Calculated properties

Task: estimate the MACE-MPA-0 (machine-learned potential) result for a neutral In vacancy in InN (space group F-43m) (32-atom cell, N-rich).
Answer: formation energy 4.67 eV

Task: estimate the LDA result for neutral antisite selenium on the sulfur sublattice (site 2 of 3) in TaMoS3Se (space group P3m1, #156) (supercell size: 24 atoms, reference: pure elements) (remark: doubtful: it includes the strain energy of another functional's geometry).
Answer: formation energy 0.63 eV